DFT results

Task: estimate the DFT-PBEsol result for the band of the antisymmetric deformation of CH3 bonded to Al (4 modes per cell) at the reacting site after the step Hf-O-H* + AlMe3 → Hf-O-AlMe2* + CH4 (earlier: HfCl4 binds at O-H and loses Cl as HCl, then H2O replaces the grafted group's Cl with OH, releasing HCl (three times)) on α-cristobalite SiO2(101) with 4.9 single silanols per nm² (1.6 nm² cell) (remark: such values missed their lab check in r2SCAN+rVV10; the product may have lower forms).
Answer: harmonic band position averaged over modes with intensities as weights 1380 cm^-1